## Eu$_5$Nb$_4$O$_{15}$ (P-3m1)
DFT-r2SCAN results
formation energy: -3.18 eV/atom

## Ag$_4$(SO$_4$)Te (P2$_1$3)
a photovoltaic cell's simulation (drift-diffusion, with HSE06's gap and AMSET on r²SCAN's bands) results
cell efficiency under the lamp: 16.2 %
fill factor under the lamp: 72 %
short-circuit current per watt under the lamp: 297 mA/W
open-circuit voltage under the lamp: 0.76 V

## Ca$_2$Ni$_6$P$_5$ (I4/mmm)
DFT-r2SCAN results
density: 5.56 g/cm³
energy above competing phases: 16 meV/atom
cohesive energy: 4.59 eV/atom
states at Fermi level: 0.53 per eV per atom

## K$_4$P$_2$O$_6$·4H$_2$O (Cc)
r²SCAN+rVV10 results
formation energy: -1.73 eV/atom

## delta-AuSn (P63/mmc), (21-30) surface
DFT-r2SCAN results
surface energy: 0.68 J/m2

## LaRuSi (P4/nmm)
the RPA on a reaction (on r²SCAN's orbitals) results
energy to give off solid La by the RPA: 0.31 eV per La atom

## Tc$_2$Ge (I4/mmm)
the RPA on the volume (on r²SCAN's orbitals) results
volume by the RPA: 13.96 Å³ per atom

## K2Cu(CO3)2 (Fdd2)
DFT-HSE06 results
theoretical band gap: 3.89 eV

## PbTi2O6 (P-31m)
DFT-HSE06 results
bulk modulus in HSE06: 196 GPa
shear modulus in HSE06: 90 GPa
Young's modulus in HSE06: 234 GPa

## lithium dihydrogen phosphate (Pna2$_1$)
DFT-r2SCAN results
bulk modulus: 34 GPa

## TiGeO$_4$(110) slab (Cmmm)
DFT-r2SCAN results
surface energy: 1.05 J/m2

## MgGa$_2$GeN$_4$ (I-42m)
DFT-r2SCAN results
shear modulus: 101 GPa
Young's modulus: 254 GPa

## Li$_6$MgI$_8$(100) slab (Fm-3m)
DFT-r2SCAN results
surface energy: 0.13 J/m2

## TiSnSb (Fddd), (001) surface
DFT-r2SCAN results
work function: 4.28 eV

## tetragonal copper chromite (I4$_1$/amd)
DFT-HSE06 results
theoretical least direct gap: 2.23 eV
density: 5.45 g/cm³
energy above competing phases: -6 meV/atom
experiment: density 5.4 g/cm³ (tetragonal spinel)

## RbScTe$_2$ (R-3m)
DFT-r2SCAN results
shear modulus: 20 GPa
Young's modulus: 49 GPa